Calculated properties

CdZnAsI (Pna2_1) by r2SCAN+rVV10 -> computed band gap 1.51 eV
BaLa2PdPt2 (P2_1/m) by r2SCAN+rVV10 -> formation energy -1.00 eV per atom
MgCdTeSe (R3m), (01-18) surface by r2SCAN+rVV10 -> surface energy 0.43 J/m²
CdZn2O3 (Cmc2_1) by r2SCAN+rVV10 -> volume 13.0 Å³ per atom
Co3SbTe2(311) surface (Cmcm) by DFT-r2SCAN -> surface energy 0.56 J/m²
Co2ZrGe (Fm-3m), double counting: fixed, kelvin: 600 by r2SCAN+DMFT at 600 K with a fixed double counting -> magnetic ions' share of the states at the poorer edge of the gap by DMFT, taken as 0 if there is no gap or a wide band sets it 0.00 %
Ni2ScTe4 (P-3m1) by r2SCAN+rVV10 (remark: the magnetic order is undecided) -> magnetic moment 0.18 μB per atom
TlGdSe2 (P6_3/mmc) by DFT-r2SCAN -> computed band gap 1.58 eV